Computed values

α-cristobalite SiO2(101) with a single-silanol density of 4.9 nm⁻², reaction O-Si(OEt)3* + OH → O-Si(OEt)2(OCHMe)* + H2O (hydrogen abstraction by a radical; following O-H* + Si(OEt)4 → O-Si(OEt)3* + EtOH; the grafted Si is bonded to one O of the surface), 1.63 nm² surface cell by r2SCAN+rVV10 (remark: not checked against measurements) → reaction energy (from the separated reactants to the separated products) -0.95 eV, reaction energy (from the separated reactants to the adsorbed products, before desorption) -1.66 eV, desorption energy of the gaseous product 0.71 eV
hydroxylated rutile SnO2(110), with 4.7 terminal OH and 4.7 bridging OH per nm², ordered monolayer of the silanetriol C8H20O3Si (O-H* + R-Si(OH)3 → O-Si(OH)2R* + H2O, R = octyl), 4.66 molecules per nm², 2 per cell by r2SCAN+rVV10 on rev-vdW-DF2 geometries (remark: not checked against measurements; sensitive to the slab's thickness; the silanes aren't cross-linked) → reaction energy per molecule (from the uncoated surface and the gas, negative if favourable) -0.88 eV